DFT results

formula  symmetry  system  method  remark  result
an extra Al atom in amorphous W36Si14N50  -  relaxed from the largest voids, mean over sites  r2SCAN  this method missed its lab check; a learned potential made the glass; the glass settled further at some sites; single hops understate the barrier to diffusion  activation energy of the lowest-barrier elementary jump 1.34 eV; transition-state solution energy for the easiest hop, relative to bulk aluminum 0.08 eV
gaseous [ZnMe(OtBu)]2  -  -  PBE0-D3(BJ)  -  Zn-L bond length (L bound through C) 1.934 angstrom; r_min(Zn–O), centre to ligand 1.941 angstrom; longest Zn–O distance from central atom to ligand 1.948 angstrom; intrinsic atomic orbital charge on the central Zn 1.33 e; Q_Bader of the central Zn 1.06 e; distance between the two central atoms 2.970 angstrom
polar orthorhombic (Pca21) Hf0.5Zr0.5O2 with Er on 6.25% of the cation sites and compensating vacancies on 1.56% of the O sites  -  (111) film at -2% biaxial strain, one quasi-random Hf15Zr15Er2O63 cell  r²SCAN+rVV10  -  mean BEC of Er 3.93 e; mean BEC of Hf 5.21 e; mean BEC of Zr 5.30 e; mean BEC of O -2.63 e
a shorted capacitor of wurtzite AlN (0001) between SrO-ended SrRuO3(001) electrodes  -  8 cation planes thick, cubic perovskite SrRuO3 strained to fit the film, abrupt single-domain model  PBEsol on r²SCAN+rVV10 geometries  the same calculation in HSE06 missed its lab check; an electrode reconstructed; carriers spilled into the film in r2SCAN+rVV10, so barriers and fields reflect a pinned band edge, not the interface  Schottky barrier for electrons Φ_Bn (P away from the contact) 4.38 eV; conduction-band offset from the electrode Fermi level (P toward the interface) -0.12 eV; φ_Bp at the interface where P points from the electrode into the film -0.36 eV; hole barrier height for polarization directed toward the interface 4.14 eV
BH₃* dissociation to BH₂* + H* on (CH₃)₃CN/Mo(110) with 2.9 (CH₃)₃CN species/nm²  -  periodic surface cell of 1.75 square nanometres  RPBE//rev-vdW-DF2  not checked against measurements  ΔE_r (each adsorbed species calculated separately) -0.29 eV
amorphous MoO₃ with 4.1 OH/nm² (model of the native oxide on Mo)  -  reaction O-H* + Hf(NMe2)4 → O-Hf(NMe2)3* + HNMe2 (Hf(NMe2)4 = tetrakis(dimethylamido)hafnium) at a full inhibitor layer of acetic acid (bound by AcOH + OH* → C2H3O2* + H2O; 4.1 per nm²), less one molecule per cell,, 1.46 nm² slab cell, gas phase at 10 Pa  transition-state theory on r²SCAN+rVV10  not checked against measurements; a structure isn't fully relaxed; from a constrained structure, not a true saddle; its electronic state is in doubt; one patch of a glass that a learned potential made; the reference layer relaxed to a lower form; the true top may be higher; with estimated vibrations  log10 of the site-normalized net reaction rate in s⁻¹ at 150 °C, with competing channels neglected 4.1; log10 of the site-normalized net reaction rate in s⁻¹ at 250 °C, with competing channels neglected 4.1; log10 of the site-normalized net reaction rate in s⁻¹ at 350 °C, with competing channels neglected 4.0
amorphous SiO2 with 4.1 OH per nm²  -  reaction O-H* + O-Ru(EtCp)* → (O)2Ru* + EtCpH (later ligand exchange; following O-H* + Ru(EtCp)(dmpd) → O-Ru(EtCp)* + Hdmpd; the grafted Ru is bonded to one O and one OH of the surface; dmpd = 2,4-dimethylpentadienyl), 1.45 nm² cell  RPBE//r²SCAN+rVV10  not checked against measurements; may be largely strain; one patch of a glass that a learned potential made  E_rxn to fully separated products 3.12 eV; reaction energy to the adsorbed products, before desorption 0.81 eV; product desorption energy 2.31 eV
α-aluminium oxide  R-3c, rhombohedral  nearest-neighbor Hᵢ–Hᵢ pair, charge +2, C1 symmetry, local vibrational mode: the 2nd highest of 6, mainly a stretch of O-H  r2SCAN  rough, as the stretch pulls hard on its neighbours  harmonic vibrational frequency 3216 1/cm; harmonic vibrational frequency of the doubly deuterated defect (both H → D) 2343 1/cm; harmonic vibrational frequency with ¹⁸O substituted for ¹⁶O at an O site 0.99 Å from the defect H atom 3206 1/cm
zinc replacing one molybdenum atom 2.4 Å beneath the silicon-terminated (10-11) face of hexagonal MoSi₂  -  -  BEEF-vdW on rescaled rev-vdW-DF2 geometries  the same calculation in rev-vdW-DF2 missed its lab check on pure metals; metastable, as a structure with a displaced host atom lies lower  E_f(Zn_Mo) with respect to solid Zn and Mo 2.87 eV; segregation energy relative to the equivalent site 4.6 Å below the surface (negative if this site is favored) -0.59 eV
polar orthorhombic (Pca21) Hf₀.₅Zr₀.₅O₂ with Ga on 6.25% of the cation sites and compensating vacancies on 1.56% of the O sites  -  ε_xx = ε_yy = 0% referred to the polar phase's (111) plane, this phase's own lowest-energy orientation, one SQS realization, Hf₁₅Zr₁₅Ga₂O₆₃  r²SCAN+rVV10  not checked against measurements  film energy relative to the polar orthorhombic phase (Pca2_1) film 0.0 meV per formula unit
Co(CH₂CHCH₂)(CO)* → Co(CO)* + CH₂CHCH₂* on Co/Si-terminated CoSi₂(110)  -  -  optB88-vdW//rev-vdW-DF2  this method puts whole depositions too far uphill  ΔE_r (each adsorbed species calculated separately) -1.18 eV
Ru(CO)₃* → Ru(CO)₂* + CO* on Ru(10-11)  -  -  harmonic transition-state theory on optB88-vdW//rev-vdW-DF2  the same calculation in rev-vdW-DF2 missed its lab check on barriers; a ligand is bound by another atom than usual; the barrier may be too low, as DFT didn't follow the whole path; an earlier saddle may be higher  log10 k_fwd (s⁻¹) at 200 °C 13.0; log10 k_fwd (s⁻¹) at 300 °C 13.1; log10 k_fwd (s⁻¹) at 400 °C 13.1
an isolated pair of neutral Li and Zr atoms  -  lowest electronic state found, relative to the separate atoms  scalar-relativistic Hartree-Fock  not checked against measurements  V(r = 0.1 Å) 8296.1 eV; V(r = 0.125 Å) 5738.9 eV; V(r = 0.15 Å) 4152.4 eV; V(r = 0.2 Å) 2409.1 eV; V(r = 0.25 Å) 1557.2 eV; V(r = 0.3 Å) 1080.4 eV
aqueous cleavage of the Si-Si bond of SiH-Si across the dimer of a nine-atom cage cut from Si(100) and capped with H (a cluster model of silicon) by HF  -  explicit solvation by 3 extra waters, 1 molar etchant, direct channel, not via an adduct  B3LYP-D4/C-PCM  this method missed its lab check; rough, as its top isn't a saddle  free energy difference at 25 °C between the two points that fix the ωB97M-V barrier (upper minus lower) 112.0 kJ mol⁻¹
amorphous InGaZnO4 of low density (5.53 g/cm³)  -  Zn atom (bonded to 3 O; to 4 O without the defect; 2.57 Å from the defect) at an O vacancy holding one H (charge -1; as H on metal; the missing O was bonded to 1 Ga and 2 Zn; nearest metals Ga at 1.8 Å, Zn at 2.1 Å, Zn at 2.6 Å, In at 2.9 Å and Ga at 3.1 Å)  LAK on r²SCAN geometries  such values missed their lab check; a learned potential made the glass; the structure isn't a minimum in HSE06; it may ionize in a larger cell; metals trap two of the electrons, and in HSE06 such forms are almost never as stable as charge +1; includes a lasting rearrangement of the glass  C_Q (e²qQ/h) of ⁶⁷Zn 50.2 MHz
the third transition state in the aqueous oxidation of the Si-Si bond of SiH2(OH)-Si(SiH3)3 (a cluster model of silicon) by H2O2  -  3 further explicit waters, etchant at 1 mol/L, multistep oxidation; at this point: Si-O forms, Si-Si breaks, O-O breaks and H transfer  B3LYP-D4/C-PCM  -  Si–Si distance to the leaving group 2.482 angstrom; absolute value of the imaginary frequency 457 1/cm
aqueous-phase rupture of the Si–O linkage in Si(OH)F₂-OSiH₃, a cluster mimicking SiO₂, by a pair of HF molecules  -  1 M pre-complexed etchant, +3 explicit H2O, associative route  r²SCAN-D4/SMD//B3LYP-D4  this method missed its lab check; in ωB97M-V/SMD it lies below a neighboring minimum, so is no barrier from that side  free energy at 25 °C of the third activated complex (4 hydrogen transfers) with the separated reactants taken as zero 18.7 kJ mol⁻¹; Gibbs free energy of TS5 (H transfer) relative to the separated reactants at 25 °C -6.7 kJ mol⁻¹
hydroxylated monoclinic HfO2(-111), with 2.3 terminal OH and 2.3 bridging OH per nm²  -  surface Hf atom (bonded to 6 O, and to O of the adsorbate; 1.8 Å below the adsorbate-free surface's top heavy atom) beside intact adsorbed BuPO3H2, coverage 0.76 per nm²  PBEsol ΔSCF on r²SCAN+rVV10 geometries  its lab check passed, but had no case like this; at best metastable, as a reacted form is lower; less sure for a transition metal in a compound  Hf 4f7/2 core-level shift with respect to the substrate line 0.10 eV
clean wurtzite ZnO(10-10)  -  Hf atom (in C6H18HfN3; bonded to 3 N, and to 2 O of the surface) of the adsorbed product of the step Hf(NMe2)4 → Hf(NMe2)3* + NMe2*, adsorbed at a surface density of 0.75 × 10¹⁴ per cm²  r²SCAN on r²SCAN+rVV10 geometries  the product may have lower forms  ground-state QTAIM charge of Hf 2.44 e; atoms-in-molecules (AIM) charge on Hf with the core vacancy present and its charge counted 2.44 e; adsorbate Bader electron gain in the core-hole state (overstates charge transfer) 0.41
reaction Ni(acac)2(g) + SiH2Cl2(g) → NiSi(s) + 3 C2H2(g) + 4 CO(g) + 4 H2(g) + 2 HCl(g)  -  acac: acetylacetonate  ωB97M-V with measured sublimation enthalpies and rev-vdW-DF2's formation energy of the solid  this method missed its lab check  enthalpy of reaction at 298 K 10.93 eV
otherwise clean Si(001)-2×1, with one Sb atom in the nearest like top site that isn't bonded to the site  -  reaction H* + H* → H2(g) (recombinative desorption) at neighbouring atoms of two dimers in one row (Si-H and Si-H), 2.36 nm² cell  RPBE//r²SCAN+rVV10  not checked against measurements; a bare dimer is flat rather than buckled in some state; includes a rearrangement after desorption  product desorption energy -0.50 eV
non-crystalline Si₃N₄ with 4.3 surface NH₂ and 4.3 surface NH per square nanometer  -  reaction N-H* + Ru(EtCp)(dmpd) → N-Ru(EtCp)* + Hdmpd (Ru(EtCp)(dmpd) = (2,4-dimethylpentadienyl)(ethylcyclopentadienyl)ruthenium) at a full inhibitor layer of butanal (bound by butanal → C4H8O*; 0.9 per nm²), 1.16 nm² slab cell, gas phase at 10 Pa  transition-state theory on r²SCAN+rVV10  not checked against measurements; crowded by its periodic images; from a constrained structure, not a true saddle; its edge-sharing tetrahedra may be unusually reactive; one patch of a glass that a learned potential made; the slab has a lower form; with estimated vibrations  log10 of the site-normalized net reaction rate in s⁻¹ at 150 °C, with competing channels neglected -7.6; log10 of the site-normalized net reaction rate in s⁻¹ at 250 °C, with competing channels neglected -6.3; log10 of the site-normalized net reaction rate in s⁻¹ at 350 °C, with competing channels neglected -5.4
aluminium  Fm-3m, cubic  He interstitial at the (111) intrinsic stacking fault  r²SCAN (VASP)  -  Bader charge on He at the most stable fault site -0.2 e; d_min(He–Al) at the minimum-energy site in the fault 2.010 angstrom; Bader charge of He far from the fault -0.3 e; shortest He–Al bond length far from the fault 2.201 angstrom; relaxation volume at a bulk-like site far from the fault plane 12.7 Å^3
step IrCl* + H* ⟶ HCl* + Ir* on the Ir(111) slab  -  -  r²SCAN+rVV10//rev-vdW-DF2  the same calculation in rev-vdW-DF2 missed its lab check; only an estimate, as no saddle converged  reaction barrier referenced to the separately adsorbed reactants 2.28 eV
amorphous ternary oxide containing indium and gallium in a mole ratio of 1 to 1  -  O atom (bonded to 3 In and 1 Ga; 3.01 Å from the defect) at interstitial H (charge +1; as a hydroxyl; nearest metals Ga at 2.4 Å, In at 2.6 Å, In at 2.6 Å, In at 2.9 Å and In at 3.2 Å)  HSE06 on r²SCAN geometries  such values missed their lab check; a learned potential made the glass  ¹⁷O quadrupole coupling C_Q (eQV_zz/h) -2.77 MHz
the reaction SiCl2CH2CHCH2* → CH2CHCH2* + SiCl2* on Co/Si-terminated CoSi(100)  -  -  rev-vdW-DF2  this method missed its lab check  activation barrier relative to the adsorbed reactant 0.77 eV
clean Si0.75Ge0.25(001)-2×1, strained to the lattice of Si (−1.0%)  -  reaction BH3(g) → BH2* + H* (dissociative adsorption; BH2 goes to the Ge atom and H to the Si atom) at the two atoms of one dimer (bare Si and bare Ge), 2.36 nm² cell  r²SCAN+rVV10  one random arrangement of the alloy; other bonds change too  r(B-Ge), bond formed, in the product geometry 1.98 angstrom; r(H-Si), bond formed, in the product geometry 1.50 angstrom
rocksalt yttrium monobismuthide  Fm-3m, cubic  -  RPBE + Boltzmann transport with electron-phonon scattering  the same calculation in r2SCAN missed its lab check on Hall coefficients for a constant mean free path; without dispersion, so weakly bound layers or chains may lie too far apart  ordinary Hall coefficient for ω_cτ ≪ 1 at 295 K (R_H < 0 for electrons) 13.4 ×10⁻¹⁰ m³/C; phonon-limited Hall mobility μ_H at 295 K 51 cm² V⁻¹ s⁻¹
TS for the gas-phase reaction of NH₃ with cyclo[OSiH₂OSiH₂OSiH₂OSiH₂] to give NH₂SiH₂OSiH₂OSiH₂OSiH₂OH  -  singlet path; second reactant: a molecular model of a siloxane ring of four Si; surface modeled: silica  ωB97X-D3(BJ)  -  length of the forming Si–N bond 1.86 angstrom; Mayer's bond order for the nascent silicon-nitrogen bond 0.82
dissociative electron attachment to gas-phase TiCl₄(PH₃) yielding TiCl₃(PH₃)⁻ + Cl  -  -  ωB97M-V//ωB97X-D3(BJ)  not checked against measurements; far from the other functionals  thermochemical reaction threshold ΔE(0 K) 1.04 eV
ZrAl  Cmcm, orthorhombic  hop of a host Zr atom into an adjacent Zr vacancy, hop length 3.36 Å, hop vector (0.5, -0.18, 0.5) in units of the lattice vectors a, b, c  RPBE  not checked against measurements  migration barrier 1.42 eV
clean Rh(111)  -  C atom (bonded to 3 H and Al, and to Rh of the surface; one of 2 alike) of intact adsorbed AlMe3, adsorbed at a surface density of 1.01 × 10¹⁴ per cm²  r²SCAN ΔSCF on r²SCAN+rVV10 geometries  not checked against measurements  ΔE_B(C 1s) relative to C bound to 3 H and Al in gaseous Me3Al, after adding the work function Φ of the adsorbate-free surface -0.68 eV; initial-state part of the C 1s shift (relative to C bonded to 3 H and Al in gaseous AlMe3, after adding the adsorbate-free surface's work function) 2.38 eV; final-state (screening) part of the C 1s shift (relative to C bonded to 3 H and Al in gaseous AlMe3, after adding the adsorbate-free surface's work function) -3.06 eV